* tetragonal Pb4CdSSe4 (I4/m): rSCAN (remark: doubtful: it includes the strain energy of another functional's geometry) formation energy -0.7 eV per atom
* Cs2TiF2Br2Cl2 (Fmmm): PET-MAD-S 1.6 (machine-learned potential) formation energy -2.5 eV per atom
* tetragonal Sn7Fe5 (I4mm): MACE-MPA-0 (machine-learned potential) formation energy 0.0 eV per atom
* B2 FeCo (Pm-3m): r²SCAN formation energy -0.2 eV per atom